* Y2PTe(11-20) in R-3m, t_film = 4.1 Å: r²SCAN average nearest-neighbour interatomic distance 2.721 Å, extent of the slab's atomic coordinates along the surface normal 2.944 Å, shortest interatomic distance d_min 2.631 Å
* rubidium gadolinium telluride (RbGdTe4) in P4/nbm, zirconium on the gadolinium site (Zr_Gd), 1/4 substitution: PBEsol substitutional energy 1.43 eV
* LuAP in Imma, cadmium on the aluminum site (Cd_Al), 1/8 substitution: r²SCAN net μ_spin per cell 1 μB, largest on-site spin moment 0.143 μB
* Sn2Mo2S7Te in Cm, selenium on the sulfur site (Se_S) (site 4 of 5), 1/28 substitution: r²SCAN electronic DOS in a window of about ±0.4 eV centered on the Fermi energy 0.381 states/eV per atom
* MgRh2 in P63/mmc, (10-10) surface, 13.2 Å film: rev-vdW-DF2 (remark: doubtful: it includes the strain energy of another functional's geometry) surface formation energy 1.82 J/m2
* β-selenium(IV) oxide in Pmc21, tin on the selenium site (Sn_Se) (site 1 of 2), 1/16 substitution: rVV10 substitutional energy -2.05 eV
* delafossite copper gallium oxide in R-3m, rhenium on the gallium site (Re_Ga), with 25% rhenium: r2SCAN+D3(BJ)-ATM (remark: doubtful: the moment doesn't fit the electron count, so bands are partly filled on this k-mesh) net μ_spin per cell 2.139 μB, largest on-site spin moment 1.321 μB
* Ir4Ga3Al intermetallic in P4/mmm, neutral iridium antisite on the gallium site (Ir_Ga) (site 1 of 2), 32-site supercell: r2SCAN+SOC electronic DOS in a window of about ±0.4 eV centered on the Fermi energy 0.308 states/eV per atom
* hafnium zirconium tantalum nitride (Hf9Zr13Ta2N24) in P31m, short dopant–dopant distance: r²SCAN electronic DOS in a window of about ±0.4 eV centered on the Fermi energy 0.259 states/eV per atom
* strontium silver gallium silicide (SrAg2GaSi), (100)-oriented film, ca. 9 Å thick, in the ordered crystal's own setting: HSE06 calculated energy band gap 0.00 eV
* wolframite-type iron(II) molybdate(001), t_film = 4.9 Å: HSE06 ionization potential 6.54 eV
* CaTi2WO8 in C2/m, (100) surface, 10.5 Å film: LDA CBM depth below vacuum 5.35 eV